{"formula": "Σ73 (11 -3 4)[11-2] symmetric tilt grain boundary in bcc W", "xc": "RPBE", "remark": "not checked against measurements", "work of separation, W_sep [J/m^2]": 4.59}
{"formula": "the Σ67 (972)[-111] symmetric tilt grain boundary in fcc Rh", "xc": "RPBE", "remark": "not checked against measurements", "work of separation, W_sep [J/m^2]": 2.98}
{"formula": "the Σ73 (830)[001] symmetric tilt grain boundary in fcc Cu", "xc": "DFT (PBEsol)", "remark": "not checked against measurements", "work of separation, W_sep [J/m^2]": 2.92}
{"formula": "the Σ61 (650)[001] symmetric tilt grain boundary in fcc Ir", "xc": "DFT (PBEsol)", "remark": "not checked against measurements; the work of separation may be too high; may not be converged", "work of separation, W_sep [J/m^2]": 5.41}